crystal  space group  theory  result
α-lead difluoride  Pnma, #62  r2SCAN meta-GGA  hole effective mass along the b axis 1.8 m₀; m*h,a 2.0 m₀; hole effective mass along c 2.1 m₀
monoclinic HNdOSe  P21/m, #11  r2SCAN meta-GGA  hole effective mass along the b axis 0.48 m₀; m*h,a 1.1 m₀; hole effective mass mh* normal to the (001) plane 10 m₀
Rb2AuBr  Cmcm  r²SCAN+rVV10  m*h,a 0.48 m₀; hole effective mass along c 0.88 m₀
Ag2Ni2TeO6  C2/m  r²SCAN+U  hole effective mass at 9° from the c axis 0.79 m₀; hole effective mass along the b axis 3.7 m₀; mh at 9° to the (100) plane normal 16 m₀
Sr2ZnCoO2Se2  P3m1  r2SCAN meta-GGA  valence-band hole effective mass within the ab plane 4.1 m₀
monoclinic KNdO3Pd  C2/m, #12  r2SCAN meta-GGA  hole effective mass along the b axis 1.1 m₀; hole effective mass along c 18 m₀
monoclinic strontium orthogermanate  P21/c, #14  r2SCAN meta-GGA  valence-band hole effective mass at an angle of 4° to a 6.5 m₀; hole effective mass along the b axis 13 m₀; hole eff. mass (4° from ab-plane normal) 44 m₀
orthorhombic CuF6RbZn  Imma, #74  r2SCAN meta-GGA  m*h,a 1.1 m₀; hole effective mass along c 3.9 m₀; hole effective mass along the b axis 7.8 m₀
monoclinic BaO9Pu2Rb3  Cm, #8  r2SCAN meta-GGA  hole effective mass along the b axis 8.6 m₀
monoclinic CrGeKSe3  P21/m, #11  r²SCAN+rVV10  hole effective mass along the b axis 0.24 m₀; hole effective mass at 5° from [101] 1.6 m₀; hole effective mass at 18° from [10−1] 3.3 m₀
monoclinic Gd4O4Se4V  C2/m, #12  r2SCAN meta-GGA  mh at 9° to the (100) plane normal 1.7 m₀; hole effective mass along the b axis 2.1 m₀; hole effective mass at 9° from the c axis 9.0 m₀
tetragonal Nb2NdO8Pr  I-4, #82  r2SCAN meta-GGA  valence-band hole effective mass within the ab plane 2.3 m₀; hole effective mass along c 12 m₀
triclinic F3Mo5O12  P1, #1  r²SCAN+U  hole effective mass at 8° from [1−1−1] 0.43 m₀; hole effective mass at 9° from [1−11] 1.7 m₀
orthorhombic CrMnN4Sr2  Pmmn, #59  r2SCAN meta-GGA  hole effective mass along the b axis 1.0 m₀; m*h,a 2.1 m₀; hole effective mass along c 3.2 m₀
tetragonal O6SeY2  I41/acd, #142  r2SCAN meta-GGA  valence-band hole effective mass within the ab plane 1.5 m₀; hole effective mass along c 13 m₀
monoclinic KHSO5·H2O  C2/c, #15  r²SCAN+rVV10  hole effective mass along c 19 m₀; m*h,a 27 m₀; hole effective mass along the b axis 33 m₀